A surface N atom (bonded to 3 Si; 3.7 Å below the adsorbate-free surface's top heavy atom) beside intact adsorbed Ti(NMe2)4 on amorphous Si3N4 with 4.3 NH2 and 4.3 NH per nm² (coverage 0.86 per nm²) was studied in r²SCAN+rVV10 (remark: one small patch, and a learned potential made the glass; the surface is metastable, as it has a lower form; partly dissociated, with a bond stretched by over 18%; a bond of the surface opens), where its shortest N–Si bond equals 1.73 Å and its largest bonded N–Si distance equals 1.81 Å.